DFT results

Cu$_{3}$AsS$_{2}$Se$_{2}$ [C2]; MACE-MPA-0 (machine-learned potential); lowest zone-center optical phonon frequency (negative if imaginary) 67.93 cm⁻¹
Ti$_{4}$Ta$_{4}$SiGe$_{3}$ [Amm2], lattice parameters set to Zr$_{4}$Ta$_{4}$SiGe$_{3}$ values; DFT (PBEsol); lowest zone-center optical phonon frequency (negative if imaginary) -47.19 cm⁻¹
lithium hexafluoroplumbate [P-31m]; hybrid DFT (HSE06); lowest zone-center optical phonon frequency (negative if imaginary) 146.3 cm⁻¹
MgZn$_{2}$As$_{2}$ [P-3m1]; DFT (PBEsol); lowest zone-center optical phonon frequency (negative if imaginary) 71.95 cm⁻¹
La2AsSe [P4/mmm]; HISS; lowest zone-center optical phonon frequency (negative if imaginary) 79.08 cm⁻¹
ZrAgAl [P-6m2], under uniaxial strain of +0.75% in the [0001] direction; hybrid DFT (HSE06); lowest zone-center optical phonon frequency (negative if imaginary) 109.6 cm⁻¹
Pd$_{2}$Ga$_{2}$Ge [P-3m1]; MACE-MPA-0 (machine-learned potential); lowest zone-center optical phonon frequency (negative if imaginary) 71.03 cm⁻¹
Zn$_{3}$Se$_{2}$Te [Imm2]; PET-MAD-S 1.6 (machine-learned potential); lowest zone-center optical phonon frequency (negative if imaginary) 64.21 cm⁻¹; lattice thermal conductivity (κ$_{xx}$ + κ$_{yy}$ + κ$_{zz}$)/3 at 300 K 13.74 W m⁻¹ K⁻¹; direction-averaged lattice contribution to the thermal conductivity at 300 K with every element isotopically pure 14.41 W m⁻¹ K⁻¹
ZrSi$_{2}$C$_{3}$ [Imm2], under uniaxial strain of +1.5% in the [010] direction; DFT (r2SCAN); lowest zone-center optical phonon frequency (negative if imaginary) 179.5 cm⁻¹
W$_{2}$NbIr [P4$_{2}$/mmc]; DFT (PBEsol); lowest zone-center optical phonon frequency (negative if imaginary) 73.56 cm⁻¹
BeZnSe$_{2}$ [Pna2$_{1}$], at 3 gigapascals; DFT (r2SCAN); lowest zone-center optical phonon frequency (negative if imaginary) 68.21 cm⁻¹; relative permittivity ε$_{r}$ (electronic contribution, averaged over directions) 5.991; directionally averaged long-wavelength refractive index 2.448
Ag$_{3}$Ga$_{2}$ [P-3m1]; hybrid DFT (HSE06); lowest zone-center optical phonon frequency (negative if imaginary) 41.83 cm⁻¹
BaCo$_{2}$Sb$_{2}$ [I4/mmm], lattice parameters set to BaRh$_{2}$Sb$_{2}$ values; DFT (r2SCAN); lowest zone-center optical phonon frequency (negative if imaginary) 62.63 cm⁻¹
Ga2Al3P3Sb2 [R3m]; PET-OMAD-S (machine-learned potential); lowest zone-center optical phonon frequency (negative if imaginary) 35.98 cm⁻¹
HfTi3P4 [Pm-3m]; DFT (PBEsol); lowest zone-center optical phonon frequency (negative if imaginary) 96.99 cm⁻¹
1T-zirconium ditelluride; DFT (LDA); lowest zone-center optical phonon frequency (negative if imaginary) 103.8 cm⁻¹
B19 TiPd [Pmma], +2.4% biaxial strain in the (100) plane, other dimensions held; hybrid DFT (HSE06); lowest zone-center optical phonon frequency (negative if imaginary) 73.66 cm⁻¹
NbFe$_{4}$Au [F-43m]; DFT (PBEsol); lowest zone-center optical phonon frequency (negative if imaginary) 139.7 cm⁻¹
CdI2-type vanadium diiodide, under uniaxial strain of +3% in the [1-100] direction; r2SCAN+D3(BJ); lowest zone-center optical phonon frequency (negative if imaginary) 88.20 cm⁻¹
Ta$_{2}$Nb$_{2}$CN$_{3}$ [Amm2]; DFT (PBEsol); lowest zone-center optical phonon frequency (negative if imaginary) 159.6 cm⁻¹; electron-phonon interaction constant lambda 0.255; electron mean free path λ (300 K) 7.859 nm
TaPb2CGe2 [I-4m2]; SevenNet-0 (machine-learned potential); lowest zone-center optical phonon frequency (negative if imaginary) -53.69 cm⁻¹
LiLuC$_{2}$O$_{6}$ [R-3], ε = +2.4% along [0001], all other strain components zero; r2SCAN+D4; lowest zone-center optical phonon frequency (negative if imaginary) 96.06 cm⁻¹; relative permittivity ε$_{r}$ (electronic contribution, averaged over directions) 2.857; directionally averaged long-wavelength refractive index 1.690; extraordinary minus ordinary refractive index -0.210
CaBiO$_{3}$ [R3]; DFT (r2SCAN); lowest zone-center optical phonon frequency (negative if imaginary) 96.11 cm⁻¹; relative permittivity ε$_{r}$ (electronic contribution, averaged over directions) 4.715; directionally averaged long-wavelength refractive index 2.171; extraordinary minus ordinary refractive index 0.013
HfSnPtSe6 [R3], at 4.5 GPa; HSE06+D3(BJ); lowest zone-center optical phonon frequency (negative if imaginary) 17.11 cm⁻¹